SrTcO3 (Imma) by r2SCAN meta-GGA -> EFG V$_{zz}$ (Sr) -2.52 ×10²¹ V/m², asymmetry parameter η of the Sr EFG tensor 0.52, magnitude of e²qQ/h at the Sr site 18.6 MHz, maximum strontium nuclear quadrupole resonance (NQR) frequency 3.03 MHz, EFG V$_{zz}$ (Tc) 0.54 ×10²¹ V/m², asymmetry parameter η of the Tc EFG tensor 0.25
TaNb2O7F (Cmmm) by r2SCAN meta-GGA -> EFG V$_{zz}$ (Ta) 46.3 ×10²¹ V/m², asymmetry parameter η of the Ta EFG tensor 0.65, magnitude of e²qQ/h at the Ta site 3547 MHz, maximum tantalum nuclear quadrupole resonance (NQR) frequency 726 MHz, EFG V$_{zz}$ (Nb) -15.7 ×10²¹ V/m², asymmetry parameter η of the Nb EFG tensor 0.83